Simulation summary

According to ωB97M-V//ωB97X-D3(BJ), electron-impact ion-pair formation from gas-phase Te(CF3) giving CF3⁺ + Te⁻ (remark: not checked against measurements) has a thermochemical threshold energy at 0 K of 9.22 eV.